DFT results

CdSb2 in I4122, #98, tellurium atom occupying an antimony lattice site (Te_Sb), 1/16 substitution by DFT-PBEsol → substitution energy E_sub 0.0 eV
CdF6K2Na in I4/m, #87 by r2SCAN+SOC (remark: doubtful: the average over energy may be far from the value at the Fermi level itself, and can even change the other way) → DOS within ~0.2 eV of E_F 0.918 states/eV per atom
Ag3C6CdKN6 in P312, #149, neutral nitrogen-site vacancy (V_N), 34-atom supercell by DFT (LDA) → total spin magnetic moment of the cell 1 μB, maximum spin magnetic moment on a single atom 0.864 μB
ordered MgSe0.5Te0.5 in Cm, #8, gallium atom occupying a magnesium lattice site (Ga_Mg) (site 4 of 4), 1/16 substitution by DFT-HSE06 → substitution energy E_sub 2.5 eV
Ir2Mo in I41/amd, #141, (001) surface, 17.3 Å thick by DFT-r2SCAN → electron work function 5.1 eV
C2Mo3N2Nb in P-6m2, #187, neutral carbon-site vacancy (V_C), vs. pure elements, 32 atoms/cell by DFT-r2SCAN → formation energy E_f 1.8 eV
Cu4Ga6Y in P-6m2, #187, silicon atom occupying a gallium lattice site (Si_Ga) (12-fold site), 16.7% Si substitution by rMGGAC (remark: doubtful: the run may have ended in a false, metastable or unconverged electronic or spin state) → DOS within ~0.4 eV of E_F 0.282 states/eV per atom
CuHf6Te2 in P-62m, #189 by DFT-HSE06 → E_form -0.4 eV per atom
vanadium monoselenide in Pnma, #62 by MS-B86bl (remark: doubtful: it includes the strain energy of another functional's geometry) → E_form -0.5 eV per atom
Al6Ni5Pt in Pmmm, #47, neutral nickel-site vacancy (V_Ni) (site 3 of 3), 24-atom supercell by optB86b-vdW → DOS within ~0.4 eV of E_F 0.396 states/eV per atom
Ir3Ni in I4/mmm, (100) surface, 9.4 Å film by DFT-HSE06 → DOS within ~0.2 eV of E_F 0.869 states/eV per atom
Mo4S8Se2Ti, iron atom occupying a molybdenum lattice site (Fe_Mo) (site 2 of 4) in a sheet, 1/8 substitution by HSEsol (remark: doubtful: the run may have ended in a false, metastable or unconverged electronic or spin state) → calculated widest band gap in the vicinity of the Fermi level 0.538 eV, calculated E_LUMO − E_HOMO 0.538 eV